GFN1-xTB (tight binding) predicts that Al<sub>6</sub>P<sub>2</sub>As<sub>3</sub>Sb (P-4m2, no. 115) has a V/N of 22.1 A^3/atom. PET-OMat-S (machine-learned potential) gives MgPt<sub>2</sub>Al intermetallic (I4/mmm, no. 139) a V/N of 15.1 A^3/atom.